DFT results

Calculations on trigonal SnSi₃C₂Ge₂ (P3m1, #156) with GFN1-xTB (tight binding) yield a density of states within about 0.4 eV of the Fermi level of 0.129 states/eV per atom.
Calculations on a neutral Au-on-In antisite in AuAg9In2 (P4/mmm) (24-atom cell) with r2SCAN+D3(BJ) (remark: doubtful) yield a density of states within about 0.4 eV of the Fermi level of 0.254 states/eV per atom.
With PBEsol, we obtain for In substituting for Si (site 4 of 4) in Ir2PtPdSi4 (Pm) (6.25% In) a density of states within about 0.4 eV of the Fermi level of 0.179 states/eV per atom.
Calculations on a neutral Gd vacancy (VGd) in rhombohedral GdLaH₆ (R3̄m, #166) (32-atom cell) with PBEsol (remark: doubtful) yield a density of states within about 0.4 eV of the Fermi level of 0.114 states/eV per atom and a spin polarisation near the Fermi level of 8.38 %.
Calculations on substitutional Zr (ZrNb) in bcc Nb (1 in 32) with LDA (remark: doubtful) yield a density of states within about 0.4 eV of the Fermi level of 1.327 states/eV per atom.
Calculations on a neutral Cu vacancy (VCu) in orthorhombic Al₇Cu (Pmmm, #47) (32-atom cell) with PBEsol (remark: doubtful) yield a density of states within about 0.4 eV of the Fermi level of 0.385 states/eV per atom.
Calculations on a neutral W vacancy in vacancy-ordered double perovskite Rb2WCl6 (Fm-3m) (36-atom cell) with rSCAN (remark: doubtful) yield a density of states within about 0.4 eV of the Fermi level of 0.484 states/eV per atom.
Calculations on a neutral Hf vacancy (VHf) in rhombohedral NbHfCN (R3m, #160) (28-atom cell) with r2SCAN yield a density of states within about 0.4 eV of the Fermi level of 0.239 states/eV per atom.